Calculated properties

Formula & Space group & Case & Method & Remark & Minimum optical phonon frequency ω_min at the Γ point (imaginary modes negative) [cm-1] \\
\hline
Ca2PdZnP2 & P-6m2, No. 187 & - & MACE-MPA-0 (machine-learned potential) & - & 67.48 \\
In2SiSTe2 & P3m1, No. 156 & - & SevenNet-0 (machine-learned potential) & - & -26.85 \\
Ca2PdNiZn & Imm2, No. 44 & - & PET-MAD-S 1.6 (machine-learned potential) & - & 105.3 \\
Ag8Al & I4/mmm & - & GGA-PBEsol & - & 83.16 \\
MnCo2Al & Fm-3m & - & MACE-MPA-0 (machine-learned potential) & - & 219.3 \\
TiNi2 & Cmcm, No. 63 & +1% [010] uniaxial strain & MEAM (force field) & doubtful: it relaxed to a cell whose proportions differ from the given one's by over 8% & 126.4 \\
Ba2HfFeO6 & Fm-3m, No. 225 & - & PET-OMat-S (machine-learned potential) & - & 116.0 \\
CaIrRuSi2 & I-4m2, No. 119 & cell parameters taken from CaIrRuGe2 & r²SCAN & - & 146.3 \\
MgHfZnGa & Pmmm, No. 47 & - & PET-OMat-S (machine-learned potential) & - & 114.2 \\
ordered GaAs0.8Sb0.2 & R3m, No. 160 & pressurized to 3 GPa & r²SCAN & - & 39.38 \\
yttrium orthovanadate & I4_1/amd, No. 141 & shear strain of +1.5% between the [001] and [100] directions & HISS+SOC & - & 107.5 \\
Ti3MoCo2 & Fmm2, No. 42 & - & GGA-PBEsol & - & 121.9 \\
quartz-type germanium oxide & - & (0001)-plane biaxial strain: -1.5% & rigid-ion Morse (force field) & - & 128.8 \\
Ca4Bi2O & I4/mmm, No. 139 & shear strain of +3% between the [100] and [001] directions & GGA-PBEsol & - & 59.65 \\
MgYZn2Pb & I-4m2, No. 119 & - & HSEsol & - & 71.29 \\
LaInZnSn & Pmmm, No. 47 & - & PET-OMAD-S (machine-learned potential) & - & 59.34 \\
ordered TlGaS0.5Te1.5 & P3m1, No. 156 & - & DFT-LDA & - & 17.46 \\
Ba3Ti2S7 & I4/mmm, No. 139 & pressurized to 2 GPa & GGA-PBEsol & - & 39.87 \\
Cr2Zn & I4/mmm & on the lattice of Cr2Al & PET-OMat-S (machine-learned potential) & - & 148.4 \\
LaMgNi2Ga2 & P-3m1, No. 164 & - & PET-OMat-S (machine-learned potential) & - & 81.91 \\
2H-tungsten disulphide & P6_3/mmc, No. 194 & shear strain of +4.5% between the [0001] and [1-100] directions & optB88-vdW & - & 18.79 \\
Ta2Nb3VC6 & P3m1, No. 156 & - & MACE-MPA-0 (machine-learned potential) & - & 83.19 \\
Bi2S2Te & C2/m, No. 12 & -0.75% [100] uniaxial strain & r2SCAN+D3(BJ) & - & 44.35 \\
HfNiGe & P63mc & - & GGA-PBEsol & - & 112.9 \\